Simulation summary

Q: What does r²SCAN give for the V_In-Se_P complex in zinc-blende indium phosphide (charge state -2) (remark: such values missed their lab check, which had only other elements; one k-point can split like atoms by about 0.3 eV)?
A: The P 2p binding-energy shift from the defect-free crystal in the initial-state approximation (average of 3 atoms 2.8 Å from the defect center) is -1.01 eV, the In 3d binding-energy shift from the defect-free crystal in the initial-state approximation (average of 3 atoms 3.3 Å from the defect center) is -0.16 eV, the In 3d binding-energy shift from the defect-free crystal in the initial-state approximation (average of 6 atoms 4.2 Å from the defect center) is -0.61 eV and the In 3d binding-energy shift from the defect-free crystal in the initial-state approximation (average of 3 atoms 5.0 Å from the defect center) is -0.63 eV.